DFT results

| Crystal | Symmetry | Case | Functional | Remark | Result |
|---|---|---|---|---|---|
| Ni6CoSi7 | P4/mmm | - | DFT (PBEsol) | - | V/N 10.9 Å^3/atom |
| PdPtSe4 | Pca21 | - | revTPSS | doubtful: it includes the strain energy of another functional's geometry | formation enthalpy -0.16 eV/atom |
| magnesium molybdenum telluride MgMo5Te8 | F-43m | - | DFT (PBEsol) | - | bulk modulus 88 GPa |
| ZrCoNi6 intermetallic | P4/mmm | - | AM05 | doubtful: it includes the strain energy of another functional's geometry | formation enthalpy -0.16 eV/atom |
| VSn3S4Te4 | C2 | - | DFT (PBEsol) | - | DOS near E_F (about ±0.4 eV) 0.517 states/eV per atom; spin polarisation of the electronic states near the Fermi level 19.01 %; maximum site-projected spin moment 0.664 μB |
| Ba3Al2In4 intermetallic | C2/m | - | SevenNet-l3i5 (machine-learned potential) | - | V/N 32.8 Å^3/atom |
| indium gallium antimonide In5GaSb6 | P3m1 | at 8 GPa | r2SCAN meta-GGA | - | cell length a 4.369 Å; cell length c 21.75 Å; mass density 6.349 g/cc; mean distance to the closest neighbouring atom 2.675 Å; shortest Ga nearest-neighbour distance 2.571 Å; maximum distance from Ga to its first-shell neighbors 2.628 Å |
| CuCNS | P63mc | -1.6% uniaxial strain along [1-100] | DFT (PBEsol) | - | lowest optical phonon frequency at Γ (imaginary shown as negative) 17.83 cm^-1; average electronic part of the relative permittivity 5.012; orientationally averaged refractive index in the long-wavelength limit 2.239 |
| Ti2MnRu3 | P4/mmm | - | r2SCAN meta-GGA | - | magnetic moment per atom 0.60 μB per atom |
| indium manganese zirconium sulfide In2MnZr2S6 | C2/m | - | DFT (PBEsol) | - | magnetic moment per atom 0.45 μB per atom |
| V5Rh6Ni | Immm | - | BEEF-vdW | - | DOS near E_F (about ±0.4 eV) 1.018 states/eV per atom |
| UPAs | P4/nmm | - | r2SCAN meta-GGA | doubtful | V/N 20.5 Å^3/atom |
| XA-type Fe2CoSi | - | - | DFT (PBEsol) | - | orbital moment m_orb of the most strongly magnetic element 0.030 μB |
| lutetium zinc silicide Lu2ZnSi2 | Immm | - | r2SCAN meta-GGA | - | DOS near E_F (about ±0.2 eV) 0.543 states/eV per atom |
| CsKLiSb | P21/m | - | DD-r2SCANH | - | calculated minimum vertical band gap 2.362 eV |
| LaYFe2CSi2 | Cm | +2.4% uniaxial strain along [010] | HSE03 | - | calculated energy gap 0.00 eV |